DFT results

Ba4SrCa3 [P4/mmm] was studied in HSE06 hybrid DFT, where its average DOS within approximately ±0.4 eV of the Fermi level equals 1.368 states/eV per atom.

Within r2SCAN meta-GGA, Sc8Ru2Al [Cm] is found to have an average DOS within approximately ±0.4 eV of the Fermi level of 0.752 states/eV per atom.

Within r²SCAN+SOC, the point defect Va_In[0] (next to 4 Sb) in In3NSb2 [I-4m2] (calculated in a cell of 30 atoms) is found to have an average DOS within approximately ±0.4 eV of the Fermi level of 0.237 states/eV per atom.

Within r2SCAN meta-GGA, the point defect Va_Sc[0] in Sc3RuCoGa4 [P3] (calculated in a cell of 27 atoms) is found to have an average DOS within approximately ±0.4 eV of the Fermi level of 0.571 states/eV per atom.

The point defect Hf_Nb in Nb3Rh [Pm-3n] (substitution level 1/24) was studied in N12, where its average DOS within approximately ±0.4 eV of the Fermi level equals 0.907 states/eV per atom.

Ru2Ag3AuO10 [Pmm2] was studied in rev-vdW-DF2, where its average DOS within approximately ±0.4 eV of the Fermi level equals 0.323 states/eV per atom, its spin polarization near the Fermi level equals -6.50 %, its maximum site-projected spin moment equals 0.164 μB and its E_mix (ref. RuAg2O5 and RuAu2O5, both I4mm) equals -21.03 meV atom⁻¹.

Within optB86b-vdW, Y4SeS2 [R-3m] is found to have an average DOS within approximately ±0.4 eV of the Fermi level of 0.596 states/eV per atom.

The point defect S_Se in ScSe [P-6m2] (substitution level 1/18) was studied in DFT-LDA, where its average DOS within approximately ±0.4 eV of the Fermi level equals 1.020 states/eV per atom.